According to r2SCAN meta-GGA, a neutral vacancy on the O sublattice in Cd<sub>3</sub>(BO<sub>3</sub>)<sub>2</sub> (space group No. 58) has a ΔM<sub>tot</sub> per vacancy of 0.00 μB.
According to r2SCAN meta-GGA, a neutral vacancy on the N sublattice in Si<sub>15</sub>O<sub>8</sub>N<sub>14</sub> (space group No. 7) has a ΔM<sub>tot</sub> per vacancy of 1 μB.